We ran r²SCAN+rVV10 on the reaction Si-H + HF → Si-F + H2 of one molecule with one Si-H bond in Si₃₆N₂₂C₂₈H₅₄ model of a-SiCN:H at 39 at% H (at one 1.47 Å bond picked as typical, with the attacked Si bonded to 1 H and 3 N, and the leaving H to 1 Si, with the molecule beside it, before it reacts) (remark: the glass is a bond-switching model) and found that its distance from the attacked Si to the leaving H is 1.47 Å, its distance from the attacked Si to the molecule's F is 3.87 Å, its distance from the molecule's F to the transferred H is 0.99 Å and its distance from the leaving H to the transferred H is 4.21 Å. We ran r²SCAN+rVV10 on the reaction Si-H + NH3 → Si-NH2 + H2 of one molecule with one Si-H bond in amorphous hydrogenated silicon nitride (SiN:H) with 20 atomic percent hydrogen (simulation cell Si₄₄N₆₂H₂₆) (at one 1.46 Å bond picked as typical, with the attacked Si bonded to 1 H and 3 N, and the leaving H to 1 Si, with the molecule beside it, before it reacts) (remark: the glass is a bond-switching model) and found that its distance from the attacked Si to the leaving H is 1.47 Å, its distance from the attacked Si to the molecule's N is 3.41 Å, its distance from the molecule's N to the transferred H is 1.02 Å and its distance from the leaving H to the transferred H is 2.93 Å.